Relaxed structures from a DFT study of interstitial He at the 90° Shockley partial in Si (Fd-3m)

They can include metastable forms and reference structures, such as a clean host or a free molecule. Learned potentials proposed many of the starting structures, and made any amorphous part.

The defect in the dipole's cell (HeSi576), relaxed in r2SCAN:
577
Lattice="18.8433 -18.9121 -0.0004 21.0148 18.9121 -0.0003 0 0 15.3992" pbc="T T T"
Si 23.085 -12.991 0.046
Si 18.674 -12.199 0.044
Si 25.257 -12.158 0.036
Si 11.93 -9.844 0.039
Si 18.64 -9.839 -0.001
Si 14.169 -9.045 0.004
Si 9.705 -5.786 0.05
Si 26.255 9.058 0.002
Si 28.494 9.859 0.036
Si 15.169 12.169 0.033
Si 21.753 12.213 0.041
Si 17.34 13.006 0.043
Si 21.012 -16.15 0.109
Si 16.561 -15.344 0.101
Si 16.459 -12.985 0.054
Si 7.474 -6.654 0.055
Si 9.695 -3.37 0.07
Si 31.774 -2.891 0.127
Si 5.066 -2.747 0.112
Si 35.364 2.766 0.122
Si 8.649 2.897 0.128
Si 30.712 3.397 0.096
Si 4.344 3.569 0.105
Si 30.715 5.808 0.057
Si 32.949 6.671 0.06
Si 23.968 13 0.051
Si 17.239 15.36 0.1
Si 23.869 15.36 0.096
Si 19.416 16.165 0.105
Si 37.943 -0.389 0.196
Si 2.481 0.404 0.199
Si 4.738 -0.392 0.264
Si 35.684 0.408 0.263
Si 31.323 -0.617 0.536
Si 9.091 0.618 0.534
Si 29.055 -0.621 1.421
Si 11.361 0.628 1.422
Si 15.744 -0.395 1.686
Si 22.414 -0.385 1.747
Si 18.006 0.396 1.747
Si 24.676 0.406 1.686
Si 26.369 -5.925 1.838
Si 26.429 -3.587 1.797
Si 13.148 -3.472 1.823
Si 19.9 -3.54 1.822
Si 28.643 -2.903 1.78
Si 15.449 -2.74 1.816
Si 22.136 -2.734 1.81
Si 18.286 2.745 1.81
Si 24.97 2.752 1.817
Si 11.778 2.909 1.781
Si 27.27 3.484 1.827
Si 13.992 3.596 1.798
Si 20.522 3.552 1.822
Si 14.055 5.934 1.838
Si 15.295 -9.836 1.933
Si 21.947 -9.843 1.917
Si 28.521 -9.799 1.861
Si 17.527 -9.053 1.918
Si 24.143 -9.037 1.904
Si 30.738 -6.789 1.855
Si 17.559 -6.69 1.874
Si 24.164 -6.694 1.861
Si 13.085 -5.852 1.88
Si 19.792 -5.899 1.864
Si 20.631 5.911 1.863
Si 27.337 5.865 1.881
Si 16.26 6.703 1.861
Si 22.864 6.702 1.874
Si 9.687 6.797 1.857
Si 16.282 9.047 1.903
Si 22.897 9.065 1.917
Si 11.905 9.807 1.861
Si 25.129 9.849 1.931
Si 18.477 9.856 1.915
Si 17.698 -16.14 2.033
Si 19.895 -15.347 2.025
Si 13.092 -13.013 1.99
Si 19.788 -12.992 1.975
Si 15.319 -12.207 1.973
Si 21.985 -12.197 1.964
Si 10.814 -9.021 1.965
Si 10.827 -6.617 1.964
Si 32.917 -5.984 1.964
Si 6.317 -5.885 1.985
Si 32.857 -3.653 2.037
Si 6.244 -3.513 2.024
Si 34.984 -2.756 2.036
Si 8.465 -2.648 2.031
Si 31.958 2.663 2.04
Si 5.441 2.769 2.041
Si 34.18 3.527 2.031
Si 7.569 3.66 2.041
Si 7.509 5.992 1.967
Si 29.594 6.637 1.968
Si 29.608 9.04 1.965
Si 18.44 12.211 1.961
Si 25.105 12.22 1.97
Si 20.638 13.005 1.972
Si 20.532 15.361 2.021
Si 22.729 16.153 2.029
Si 1.409 -0.399 2.117
Si 39.015 0.411 2.115
Si 34.618 -0.409 2.21
Si 5.806 0.421 2.213
Si 8.086 -0.311 2.393
Si 32.336 0.322 2.385
Si 12.374 -0.304 3.417
Si 28.045 0.314 3.416
Si 25.751 -0.395 3.586
Si 14.668 0.406 3.587
Si 29.648 -3.75 3.73
Si 16.552 -3.538 3.747
Si 23.201 -3.529 3.739
Si 18.813 -2.749 3.743
Si 25.423 -2.739 3.714
Si 12.024 -2.645 3.74
Si 19.081 -0.398 3.679
Si 21.336 0.41 3.678
Si 14.999 2.749 3.715
Si 28.398 2.656 3.741
Si 21.607 2.761 3.743
Si 17.221 3.54 3.739
Si 23.868 3.55 3.748
Si 10.775 3.757 3.732
Si 18.639 -9.841 3.848
Si 25.226 -9.825 3.834
Si 27.422 -9.05 3.788
Si 20.853 -9.048 3.836
Si 14.198 -6.666 3.81
Si 20.884 -6.689 3.793
Si 27.424 -6.73 3.767
Si 29.643 -6.054 3.768
Si 16.452 -5.9 3.794
Si 23.098 -5.886 3.781
Si 17.325 5.897 3.781
Si 23.97 5.913 3.794
Si 10.781 6.062 3.77
Si 13 6.738 3.768
Si 19.539 6.701 3.793
Si 26.224 6.678 3.81
Si 13.003 9.058 3.787
Si 19.57 9.06 3.835
Si 15.2 9.832 3.833
Si 21.785 9.853 3.847
Si 16.556 -15.347 3.949
Si 16.456 -12.987 3.903
Si 23.084 -12.991 3.895
Si 18.672 -12.201 3.893
Si 25.256 -12.158 3.885
Si 11.93 -9.846 3.888
Si 14.169 -9.046 3.853
Si 7.474 -6.652 3.906
Si 9.705 -5.785 3.901
Si 9.695 -3.37 3.92
Si 30.728 3.383 3.926
Si 30.718 5.799 3.902
Si 32.949 6.667 3.908
Si 26.254 9.059 3.852
Si 28.493 9.862 3.888
Si 15.17 12.165 3.882
Si 21.752 12.213 3.891
Si 17.341 13.003 3.893
Si 23.968 13 3.901
Si 23.869 15.359 3.946
Si 21.009 -16.151 3.957
Si 31.774 -2.888 3.972
Si 5.066 -2.748 3.962
Si 37.943 -0.391 4.046
Si 2.481 0.403 4.048
Si 35.358 2.759 3.967
Si 8.65 2.896 3.978
Si 4.342 3.568 3.954
Si 17.24 15.356 3.951
Si 19.416 16.163 3.955
Si 4.738 -0.392 4.114
Si 35.685 0.403 4.112
Si 31.331 -0.609 4.37
Si 9.091 0.618 4.384
Si 29.061 -0.62 5.269
Si 11.361 0.628 5.272
Si 15.744 -0.395 5.536
Si 24.673 0.407 5.534
Si 26.431 -3.586 5.647
Si 28.646 -2.902 5.629
Si 22.412 -0.385 5.596
Si 18.006 0.396 5.598
Si 11.778 2.909 5.631
Si 13.992 3.596 5.648
Si 28.521 -9.8 5.71
Si 30.737 -6.791 5.704
Si 17.559 -6.69 5.724
Si 24.163 -6.693 5.711
Si 13.085 -5.853 5.73
Si 19.792 -5.899 5.713
Si 26.369 -5.925 5.688
Si 13.148 -3.472 5.673
Si 19.9 -3.54 5.672
Si 15.449 -2.74 5.666
Si 22.136 -2.734 5.66
Si 18.286 2.745 5.66
Si 24.972 2.752 5.666
Si 27.274 3.484 5.674
Si 20.521 3.552 5.672
Si 14.054 5.934 5.688
Si 20.63 5.911 5.713
Si 27.338 5.865 5.73
Si 16.26 6.703 5.712
Si 22.864 6.702 5.724
Si 9.687 6.797 5.707
Si 11.904 9.805 5.71
Si 13.092 -13.016 5.838
Si 19.787 -12.992 5.824
Si 15.319 -12.208 5.822
Si 21.985 -12.198 5.814
Si 15.294 -9.837 5.782
Si 21.947 -9.843 5.766
Si 17.526 -9.053 5.768
Si 10.814 -9.024 5.814
Si 24.143 -9.037 5.754
Si 10.827 -6.619 5.813
Si 32.917 -5.988 5.811
Si 6.317 -5.885 5.836
Si 7.509 5.991 5.816
Si 29.596 6.632 5.814
Si 16.282 9.047 5.754
Si 29.609 9.037 5.813
Si 22.897 9.065 5.767
Si 25.129 9.849 5.782
Si 18.477 9.856 5.765
Si 18.44 12.21 5.812
Si 25.105 12.22 5.82
Si 20.638 13.005 5.822
Si 17.696 -16.141 5.881
Si 19.894 -15.348 5.873
Si 32.858 -3.658 5.88
Si 6.244 -3.513 5.874
Si 34.984 -2.759 5.887
Si 8.465 -2.648 5.881
Si 31.958 2.66 5.885
Si 5.441 2.768 5.888
Si 34.181 3.524 5.879
Si 7.57 3.66 5.89
Si 20.532 15.361 5.872
Si 22.729 16.153 5.879
Si 1.409 -0.399 5.966
Si 39.016 0.411 5.965
Si 34.619 -0.412 6.06
Si 5.806 0.421 6.063
Si 8.086 -0.311 6.243
Si 32.337 0.319 6.225
Si 12.374 -0.304 7.267
Si 28.04 0.316 7.26
Si 25.748 -0.394 7.433
Si 14.668 0.406 7.437
Si 19.082 -0.398 7.529
Si 21.338 0.41 7.528
Si 27.421 -9.054 7.637
Si 20.884 -6.689 7.643
Si 27.421 -6.735 7.617
Si 29.64 -6.063 7.617
Si 16.452 -5.9 7.644
Si 23.099 -5.886 7.631
Si 29.643 -3.761 7.578
Si 16.552 -3.538 7.597
Si 23.202 -3.529 7.588
Si 18.813 -2.749 7.593
Si 25.424 -2.739 7.563
Si 12.024 -2.646 7.59
Si 14.998 2.749 7.565
Si 28.397 2.656 7.59
Si 21.609 2.761 7.593
Si 17.22 3.54 7.589
Si 23.871 3.549 7.597
Si 10.775 3.757 7.582
Si 17.325 5.897 7.632
Si 23.971 5.912 7.644
Si 10.781 6.062 7.62
Si 13 6.739 7.618
Si 19.539 6.701 7.643
Si 13.002 9.059 7.638
Si 23.084 -12.992 7.744
Si 18.673 -12.2 7.742
Si 25.256 -12.159 7.735
Si 11.93 -9.848 7.737
Si 18.639 -9.84 7.698
Si 25.225 -9.826 7.684
Si 14.169 -9.046 7.702
Si 20.854 -9.047 7.686
Si 14.198 -6.666 7.659
Si 30.718 5.8 7.75
Si 26.226 6.677 7.66
Si 19.57 9.06 7.686
Si 26.255 9.058 7.702
Si 15.199 9.835 7.683
Si 21.785 9.853 7.697
Si 28.494 9.858 7.737
Si 15.168 12.169 7.734
Si 21.753 12.213 7.741
Si 17.34 13.004 7.744
Si 21.012 -16.151 7.804
Si 16.558 -15.347 7.798
Si 16.458 -12.987 7.753
Si 7.474 -6.655 7.755
Si 9.705 -5.786 7.75
Si 9.695 -3.371 7.77
Si 31.771 -2.911 7.815
Si 5.066 -2.748 7.812
Si 35.361 2.759 7.816
Si 8.649 2.897 7.828
Si 30.727 3.386 7.77
Si 4.344 3.568 7.802
Si 32.951 6.665 7.758
Si 23.968 13 7.751
Si 17.24 15.357 7.803
Si 23.869 15.36 7.796
Si 19.417 16.164 7.805
Si 37.944 -0.391 7.896
Si 2.482 0.404 7.897
Si 4.739 -0.392 7.964
Si 35.685 0.402 7.962
Si 31.305 -0.64 8.179
Si 9.09 0.618 8.234
Si 29.05 -0.626 9.111
Si 11.36 0.628 9.122
Si 15.744 -0.395 9.386
Si 22.414 -0.384 9.447
Si 18.006 0.396 9.447
Si 24.676 0.406 9.385
Si 26.369 -5.926 9.537
Si 26.429 -3.588 9.496
Si 13.148 -3.472 9.523
Si 19.9 -3.54 9.521
Si 28.644 -2.907 9.477
Si 15.449 -2.74 9.515
Si 22.136 -2.734 9.51
Si 18.286 2.745 9.51
Si 24.974 2.752 9.516
Si 11.777 2.909 9.481
Si 27.276 3.482 9.525
Si 13.992 3.596 9.498
Si 20.522 3.552 9.522
Si 14.054 5.934 9.538
Si 15.294 -9.837 9.632
Si 21.948 -9.843 9.616
Si 28.521 -9.798 9.561
Si 17.526 -9.053 9.618
Si 24.144 -9.037 9.604
Si 30.738 -6.788 9.555
Si 17.559 -6.69 9.574
Si 24.163 -6.694 9.561
Si 13.085 -5.853 9.58
Si 19.792 -5.899 9.563
Si 20.631 5.911 9.563
Si 27.34 5.863 9.58
Si 16.26 6.704 9.561
Si 22.864 6.702 9.574
Si 9.687 6.797 9.557
Si 16.281 9.048 9.603
Si 22.898 9.065 9.617
Si 11.905 9.808 9.561
Si 25.129 9.849 9.631
Si 18.477 9.856 9.615
Si 17.706 -16.138 9.726
Si 19.901 -15.346 9.72
Si 13.092 -13.021 9.688
Si 19.789 -12.991 9.673
Si 15.319 -12.208 9.671
Si 21.986 -12.197 9.663
Si 10.815 -9.024 9.663
Si 10.827 -6.619 9.663
Si 32.916 -5.979 9.664
Si 6.317 -5.885 9.685
Si 32.856 -3.646 9.738
Si 6.244 -3.513 9.724
Si 34.985 -2.751 9.737
Si 8.465 -2.648 9.731
Si 31.953 2.642 9.716
Si 5.44 2.769 9.739
Si 34.188 3.517 9.732
Si 7.569 3.66 9.74
Si 7.509 5.992 9.666
Si 29.598 6.628 9.665
Si 29.611 9.034 9.663
Si 18.439 12.211 9.662
Si 25.105 12.219 9.67
Si 20.638 13.004 9.671
Si 20.533 15.359 9.72
Si 22.73 16.153 9.729
Si 1.411 -0.398 9.816
Si 39.018 0.412 9.813
Si 34.61 -0.404 9.909
Si 5.806 0.422 9.913
Si 32.297 0.276 10.022
Si 8.086 -0.311 10.093
Si 12.374 -0.304 11.117
Si 28.048 0.312 11.113
Si 25.753 -0.396 11.284
Si 14.668 0.406 11.286
Si 29.648 -3.749 11.43
Si 16.552 -3.537 11.446
Si 23.203 -3.528 11.438
Si 18.814 -2.749 11.442
Si 25.425 -2.739 11.413
Si 12.024 -2.646 11.44
Si 19.083 -0.398 11.378
Si 21.338 0.41 11.378
Si 14.999 2.749 11.415
Si 28.403 2.654 11.441
Si 21.609 2.761 11.443
Si 17.221 3.54 11.438
Si 23.871 3.549 11.446
Si 10.775 3.757 11.432
Si 18.643 -9.834 11.548
Si 25.226 -9.825 11.534
Si 27.423 -9.05 11.488
Si 20.857 -9.044 11.536
Si 14.198 -6.665 11.509
Si 20.886 -6.686 11.493
Si 27.424 -6.73 11.467
Si 29.643 -6.054 11.468
Si 16.453 -5.9 11.494
Si 23.1 -5.884 11.481
Si 17.325 5.897 11.481
Si 23.971 5.912 11.493
Si 10.781 6.062 11.47
Si 13 6.739 11.468
Si 19.539 6.701 11.492
Si 26.226 6.677 11.509
Si 13.002 9.059 11.488
Si 19.57 9.06 11.535
Si 15.198 9.836 11.533
Si 21.785 9.853 11.547
Si 16.594 -15.325 11.648
Si 16.466 -12.972 11.603
Si 23.085 -12.991 11.595
Si 18.68 -12.191 11.593
Si 25.257 -12.158 11.585
Si 11.931 -9.848 11.587
Si 14.17 -9.046 11.552
Si 7.475 -6.655 11.605
Si 9.705 -5.786 11.6
Si 9.695 -3.37 11.619
Si 30.737 3.371 11.626
Si 30.723 5.79 11.6
Si 32.952 6.664 11.607
Si 26.255 9.058 11.551
Si 28.494 9.859 11.586
Si 15.168 12.17 11.583
Si 21.752 12.213 11.591
Si 17.34 13.005 11.594
Si 23.968 13 11.601
Si 23.869 15.36 11.646
Si 21.01 -16.15 11.656
Si 31.772 -2.885 11.677
Si 5.066 -2.747 11.662
Si 37.95 -0.395 11.743
Si 2.481 0.404 11.748
Si 35.414 2.791 11.673
Si 8.649 2.897 11.678
Si 4.343 3.569 11.654
Si 17.239 15.359 11.652
Si 19.418 16.16 11.654
Si 4.738 -0.392 11.814
Si 35.706 0.414 11.81
He 33.283 1.53 11.835
Si 31.322 -0.606 12.072
Si 9.09 0.618 12.084
Si 29.058 -0.623 12.969
Si 11.36 0.628 12.971
Si 15.744 -0.395 13.236
Si 24.678 0.406 13.234
Si 26.429 -3.588 13.347
Si 28.643 -2.903 13.329
Si 22.415 -0.384 13.296
Si 18.006 0.396 13.297
Si 11.777 2.91 13.331
Si 13.992 3.596 13.348
Si 28.521 -9.798 13.41
Si 30.738 -6.787 13.405
Si 17.56 -6.688 13.424
Si 24.164 -6.693 13.411
Si 13.085 -5.853 13.429
Si 19.793 -5.897 13.413
Si 26.369 -5.925 13.387
Si 13.148 -3.472 13.372
Si 19.901 -3.539 13.372
Si 15.449 -2.74 13.365
Si 22.137 -2.733 13.36
Si 18.286 2.745 13.36
Si 24.974 2.751 13.365
Si 27.275 3.482 13.372
Si 20.522 3.552 13.371
Si 14.054 5.934 13.388
Si 20.631 5.911 13.413
Si 27.339 5.863 13.429
Si 16.26 6.704 13.411
Si 22.864 6.702 13.423
Si 9.687 6.798 13.407
Si 11.905 9.809 13.41
Si 13.096 -13.006 13.542
Si 19.789 -12.99 13.524
Si 15.323 -12.201 13.523
Si 21.987 -12.196 13.514
Si 15.297 -9.832 13.482
Si 21.948 -9.842 13.466
Si 10.815 -9.024 13.512
Si 17.529 -9.05 13.468
Si 24.144 -9.037 13.454
Si 10.827 -6.619 13.512
Si 32.916 -5.98 13.513
Si 6.317 -5.885 13.535
Si 7.509 5.992 13.516
Si 29.598 6.628 13.511
Si 16.281 9.048 13.453
Si 29.61 9.034 13.511
Si 22.898 9.065 13.467
Si 25.13 9.849 13.481
Si 18.477 9.856 13.465
Si 18.44 12.211 13.512
Si 25.105 12.22 13.52
Si 20.638 13.005 13.522
Si 17.705 -16.138 13.585
Si 19.9 -15.346 13.576
Si 32.857 -3.647 13.587
Si 6.244 -3.513 13.573
Si 34.983 -2.747 13.586
Si 8.465 -2.648 13.581
Si 31.947 2.682 13.628
Si 5.44 2.769 13.589
Si 34.193 3.539 13.588
Si 7.569 3.661 13.59
Si 20.532 15.361 13.572
Si 22.73 16.153 13.579
Si 1.409 -0.398 13.666
Si 39.016 0.412 13.664
Si 34.613 -0.398 13.76
Si 5.805 0.422 13.763
Si 8.086 -0.311 13.943
Si 32.312 0.323 13.957
Si 12.374 -0.304 14.966
Si 28.046 0.314 14.964
Si 25.752 -0.395 15.135
Si 14.668 0.406 15.136
Si 19.083 -0.398 15.228
Si 21.338 0.41 15.228
Si 27.423 -9.05 15.338
Si 20.885 -6.688 15.343
Si 27.424 -6.731 15.317
Si 29.643 -6.054 15.318
Si 16.453 -5.899 15.344
Si 23.099 -5.885 15.331
Si 29.647 -3.75 15.28
Si 16.552 -3.537 15.296
Si 23.202 -3.528 15.288
Si 18.814 -2.749 15.292
Si 25.424 -2.739 15.264
Si 12.024 -2.646 15.289
Si 14.999 2.749 15.264
Si 28.391 2.657 15.294
Si 21.609 2.761 15.292
Si 17.221 3.54 15.288
Si 23.871 3.549 15.296
Si 10.775 3.757 15.282
Si 17.325 5.896 15.33
Si 23.971 5.912 15.343
Si 10.781 6.062 15.32
Si 13 6.739 15.318
Si 19.539 6.701 15.342
Si 13.003 9.06 15.337
Si 25.226 -9.825 15.384
Si 20.854 -9.046 15.386
Si 14.198 -6.664 15.359
Si 26.226 6.677 15.359
Si 19.571 9.06 15.384
Si 15.199 9.835 15.382
Si 21.785 9.853 15.397
